Computed values

Calculations on Ru: the Ru(0001) surface with 1 C and 1 O added, structure 9d2678 with PBEsol yield an energy from the start of -1.12 eV. Calculations on PaAcO4 (R-3m) with r2SCAN+rVV10 yield a net magnetic moment of 0.00 μB per atom.